DFT results

| Compound | Space group | Theory | Result |
|---|---|---|---|
| tetragonal MgK2B4N4H20 | #88 | r2SCAN meta-GGA | n(H 1s) per atom summed over filled states 0.8; normalized first moment of the occupied H 1s projected density of states about the VBM -3.15 eV |
| monoclinic Ni6Fe2V | #12 | r2SCAN meta-GGA | n(V 3d) per atom summed over filled states 4.0; occupied V 3d band center relative to the Fermi level -2.46 eV; n(Fe 3d) per atom summed over filled states 6.6; occupied Fe 3d band center relative to the Fermi level -3.34 eV; n(Ni 3d) per atom summed over filled states 8.8; occupied Ni 3d band center relative to the Fermi level -2.37 eV |
| monoclinic OsAsSe | #14 | r2SCAN meta-GGA | n(Os 5d) per atom summed over filled states 7.0; normalized first moment of the occupied Os 5d projected density of states about the VBM -2.57 eV; n(As 4s) per atom summed over filled states 1.7; normalized first moment of the occupied As 4s projected density of states about the VBM -10.97 eV; n(As 4p) per atom summed over filled states 3.3; normalized first moment of the occupied As 4p projected density of states about the VBM -3.52 eV |
| orthorhombic CoMnB2 | #31 | r2SCAN meta-GGA | n(Mn 3d) per atom summed over filled states 5.8; occupied Mn 3d band center relative to the Fermi level -2.75 eV; n(Co 3d) per atom summed over filled states 7.8; occupied Co 3d band center relative to the Fermi level -2.46 eV; n(B 2p) per atom summed over filled states 2.7; occupied B 2p band center relative to the Fermi level -5.55 eV |
| orthorhombic NbAgTl2S4 | #70 | r²SCAN+rVV10 | n(S 3p) per atom summed over filled states 4.5; normalized first moment of the occupied S 3p projected density of states about the VBM -2.15 eV |
| CsBiSnSe4 | P21/m | r²SCAN+rVV10 | n(Cs 5p) per atom summed over filled states 6.0; normalized first moment of the occupied Cs 5p projected density of states about the VBM -8.04 eV; n(Bi 6s) per atom summed over filled states 2.0; normalized first moment of the occupied Bi 6s projected density of states about the VBM -10.09 eV; n(Bi 6p) per atom summed over filled states 2.2; n(Sn 5s) per atom summed over filled states 1.2 |
| monoclinic C5H4N2O7U | #14 | r²SCAN+rVV10 | n(O 2p) per atom summed over filled states 4.6; normalized first moment of the occupied O 2p projected density of states about the VBM -2.66 eV; n(N 2p) per atom summed over filled states 3.3; normalized first moment of the occupied N 2p projected density of states about the VBM -4.48 eV; n(H 1s) per atom summed over filled states 0.5; normalized first moment of the occupied H 1s projected density of states about the VBM -6.48 eV |
| monoclinic IrRhP6 | #12 | r2SCAN meta-GGA | n(Rh 4d) per atom summed over filled states 8.0; occupied Rh 4d band center relative to the Fermi level -4.55 eV; n(Ir 5d) per atom summed over filled states 7.7; occupied Ir 5d band center relative to the Fermi level -4.72 eV; n(P 3p) per atom summed over filled states 3.4; occupied P 3p band center relative to the Fermi level -5.43 eV |
| triclinic C6H6LaNO8S | #2 | r²SCAN+rVV10 | n(S 3p) per atom summed over filled states 1.2; normalized first moment of the occupied S 3p projected density of states about the VBM -6.48 eV |
| monoclinic PdCo3Se8 | #12 | r²SCAN+rVV10 | n(Co 3d) per atom summed over filled states 7.7; occupied Co 3d band center relative to the Fermi level -1.64 eV; n(Pd 4d) per atom summed over filled states 8.7; occupied Pd 4d band center relative to the Fermi level -3.88 eV; n(Se 4p) per atom summed over filled states 4.3; occupied Se 4p band center relative to the Fermi level -3.38 eV |
| tetragonal GaIn4Ag3Sr2 | #115 | r2SCAN meta-GGA | n(Ga 4s) per atom summed over filled states 1.2; occupied Ga 4s band center relative to the Fermi level -6.28 eV; n(Ga 4p) per atom summed over filled states 2.4; occupied Ga 4p band center relative to the Fermi level -2.91 eV |
| monoclinic SnBaO3 | #14 | r2SCAN meta-GGA | n(O 2p) per atom summed over filled states 5.2; normalized first moment of the occupied O 2p projected density of states about the VBM -1.60 eV |